Computed values

We ran r2SCAN meta-GGA on TiNbCo₂Cu in Pmc2₁ (remark: doubtful: the cell and its end members may not have kept one structure) and found that its energy relative to the composition-weighted average of Ti₂Co₂Cu and Nb₂Co₂Cu in their P4/mbm forms is 5.788 meV atom⁻¹.

When the neutral niobium vacancy (site 4 of 5) in TiNb₁₄Al in P4/mmm (relative to the pure elements, supercell of 32 atoms) is calculated with DFT (PBEsol), the E_f is 2.14 eV.

We ran HSEsol on a (112̄0)-oriented surface of SrSbAsO₆ in P312 (d_slab = 5.1 Å) (remark: doubtful: it includes the strain energy of another functional's geometry) and found that its γ_surf is 0.97 J/m^2.

When a (100)-oriented surface of NiIn₃ in P4₂/mnm (d_slab = 6.8 Å) is calculated with GAM, the density of states N(E) averaged over approximately EF ± 0.2 eV is 0.681 states/eV per atom.